At the DFT (PBEsol) level, neutral interstitial O in eta-Zr$_{4}$Ru$_{2}$N (28-atom supercell) shows a calculated HOMO-LUMO gap of 0.000 eV. At the WC level, N3 Nb1 Ti2 (space group Pmmm) (remark: doubtful: it includes the strain energy of another functional's geometry) shows a formation energy from the elements of -1.65 eV per atom. At the SevenNet-l3i5 (machine-learned potential) level, sphalerite-type cadmium selenide(110) surface (6.6 Å slab) shows an E$_{surf}$ of 0.30 J/m². According to DFT (PBEsol), Ca1 Cd1 I2 Mg2 N2 (space group Cmm2) (remark: doubtful) has a harmonic mean of the directional hole effective masses of 0.667 mₑ. At the DFT (PBE) level, Ni7 Si4 (space group P$\bar{6}$m2) shows an electronic DOS in a window of about ±0.4 eV centered on the Fermi energy of 0.497 states/eV per atom. At the DFT (PBEsol) level, Cd2 Mg3 Te6 Zn1 (space group Cm) shows a calculated energy band gap of 1.30 eV. According to DFT-LDA, the (11-20) surface of PtTe2 (space group P-3m1) (8.1 Å film) has an E$_{surf}$ of 1.00 J/m². According to DFT (PBEsol), As2 Ba1 Co1 Ni1(100) surface (space group I$\bar{4}$m2) (8.1 Å slab) has a total magnetic moment per atom of 0.00 μ_B/atom. According to DFT (PBE), Al1 Si1 Y1(110) surface (space group Cmcm) (7.5 Å slab) has a work function of 3.88 eV. According to r²SCAN+D3(BJ), a P atom occupying a Se lattice site (site 2 of 3) in S1 Se1 Sn1 (space group P3m1) (1 out of 12) has an a-axis length of 3.727 Å, a c-axis lattice parameter of 18.41 Å, a mean dopant–neighbour distance over the 3 closest atoms of 2.605 Å and a volumetric strain based on volume per atom of -0.401 %. According to AM05, a thin (001)-oriented layer of Fe2 Ni3 (approx. thickness: 13 Å, orientation: {110} (parent cubic basis), substitution: Co for outermost Ni) has an electronic DOS in a window of about ±0.2 eV centered on the Fermi energy of 1.032 states/eV per atom, a spin polarization near E$_{F}$ of -68.13 % and a largest on-site spin moment of 2.719 μB. At the DFT (PBE) level, the (110) surface of ZnTe (space group F-43m) (15.0 Å film) shows an electron affinity (EA) of 3.36 eV. As measured, ZnTe (cubic, F-43m) has an electron affinity of 3.53 eV (298 K). According to r2SCAN meta-GGA, As1 Ga3 P2(010) surface (space group Imm2) (17.5 Å slab) has an ionization energy of 5.33 eV. According to rev-vdW-DF2, Mo4 S1 Te7 (space group P3m1) has an a-axis length of 3.486 Å and a c-axis lattice parameter of 27.72 Å. At the PBE+D3(BJ) level, Al1 Ga3 Se2 Te2 (space group Cm) shows a conduction-band effective mass of 0.14 mₑ. At the LAK level, an O atom occupying a B lattice site in AlB2-type molybdenum diboride (1 out of 16) shows an electronic DOS in a window of about ±0.4 eV centered on the Fermi energy of 0.448 states/eV per atom. According to DFT (PBEsol), Ga1 O3 Sc1 (space group R3c) has a static relative permittivity of 18.1. According to DFT (PBE), the (100) surface plane of HfO$_{2}$ (hafnium oxide) (space group Pca2$_{1}$) (7.9 Å slab) (remark: doubtful: the cells may differ in a second way, such as a distortion that only some of them made, so their differences needn't come from the stated change) has an E$_{surf}$ of 1.24 J/m². According to DFT (PBE), Ba1 Cd2 P2(10$\bar{1}$1) surface (space group P$\bar{3}$m1) (10.3 Å slab) has an electron affinity (EA) of 2.73 eV. At the DFT (PBE) level, Cd3 Se2 Te2 Zn1 (space group Fmm2) shows a modulus of rigidity (Hill average) of 16.09 GPa, a Hill Young's modulus E$_{H}$ of 42.79 GPa, a highest Gamma-point phonon wavenumber of the calculated cell of 177.3 cm-1, an energy of mixing ΔE$_{mix}$ (reference states: Cd$_{2}$TeSe and Zn$_{2}$TeSe, both in space group P$\bar{4}$m2) of 3.965 meV atom⁻¹, a Poisson's ratio from the Hill-averaged bulk and shear moduli of 0.330 and a polycrystalline longitudinal sound velocity of 3.416 km s⁻¹. According to HSE06@PBE, Ag1 Ga1 Mg2 Se4 (space group Pmn2$_{1}$) has a calculated energy band gap of 2.51 eV. At the r²SCAN+rVV10 level, WTeSe (space group Pm) shows a mean interatomic distance between tellurium and its 3 nearest neighbouring atoms of 2.715 Å. According to HSEsol, Mo1 Si6 W2 (space group C222) has a calculated direct band gap of 1.015 eV. At the DFT-LDA level, a neutral C interstitial in HfTaNbC3 (space group P3m1) (24-atom cell, from the pure elements) (remark: doubtful: it includes the strain energy of another functional's geometry) shows an E$_{form}$ of 4.22 eV.